Calculated properties

GaN:Zn (P6₃mc) with [Zn] = 6.1×10²⁰ cm⁻³ (1.39% of Ga sites), neutral dopants arranged periodically, fixed undoped r2SCAN cell, without spin-orbit interaction by LAK on r2SCAN geometries (remark: not checked against measurements) → hole Fermi energy measured down from the top of the valence band 0.072 eV, conduction band edge energy measured from the Fermi level 2.705 eV